DFT results

formula	case	functional	remark	result
the reaction MoCp(CO)2(NO)* → MoCp(CO)2* + NO* on Mo(321) precovered with 10.8 H per nm²	1.67 nm² cell	harmonic transition-state theory on rev-vdW-DF2	this method missed its lab check on clean surfaces' barriers; an adsorbed state may be short-lived; a lower path, on which other bonds change too, may exist; may be too fast, as any rise to the separated fragments isn't counted	log10 of the forward rate constant in s⁻¹ at 200 °C 4.1; log10 of the forward rate constant in s⁻¹ at 300 °C 5.7; log10 of the forward rate constant in s⁻¹ at 400 °C 6.8
(CH3)3CNH2(ads) → CH3C(CH2)(CH3)NH2(ads) + H(ads) on Rh(111) with 1.3 nm⁻² of preadsorbed hexafluoroacetylacetonate	1.57 nm² cell, hfac: hexafluoroacetylacetonate	harmonic transition-state theory on rev-vdW-DF2	this method missed its lab check on clean surfaces' barriers; may be too fast, as any rise to the separated fragments isn't counted	log10 of the forward rate constant in s⁻¹ at 200 °C 7.7; log10 of the forward rate constant in s⁻¹ at 300 °C 8.6; log10 of the forward rate constant in s⁻¹ at 400 °C 9.3
the reaction CH3OH* → CH3* + OH* on Ir(111) precovered with 1.9 (MeCp) per nm²	1.61 nm² cell	harmonic transition-state theory on r2SCAN+rVV10//rev-vdW-DF2	the same calculation in rev-vdW-DF2 missed its lab check on clean surfaces' barriers	log10 of the forward rate constant in s⁻¹ at 200 °C -8.2; log10 of the forward rate constant in s⁻¹ at 300 °C -4.7; log10 of the forward rate constant in s⁻¹ at 400 °C -2.3; 300 °C reverse rate constant per site at unit coverages, log10(k/s⁻¹) -8.4; log10 of the unblocked reaction probability per gas-surface encounter at 300 °C (no blocking by the layer) -14.8
the reaction CH3CH2I* → C2H5* + I* on Ru(0001) precovered with 2.5 acac per nm²	1.59 nm² cell, acac: acetylacetonate	harmonic transition-state theory on RPBE//rev-vdW-DF2	the reactant is unbound in this method, so this means little	log10 of the forward rate constant in s⁻¹ at 200 °C 7.2; log10 of the forward rate constant in s⁻¹ at 300 °C 8.2; log10 of the forward rate constant in s⁻¹ at 400 °C 8.9
the reaction Al(CH3)2* + RuF5* → Al(CH3)2F* + RuF4* on Al/Ru-terminated RuAl(110)	-	harmonic transition-state theory on optB88-vdW//rev-vdW-DF2	the same calculation in rev-vdW-DF2 missed its lab check on barriers	log10 of the forward rate constant in site⁻¹ s⁻¹ at 200 °C and unit coverages 9.3; log10 of the forward rate constant in site⁻¹ s⁻¹ at 300 °C and unit coverages 9.7; log10 of the forward rate constant in site⁻¹ s⁻¹ at 400 °C and unit coverages 10.1; 300 °C reverse rate constant per site at unit coverages, log10(k/s⁻¹) -4.0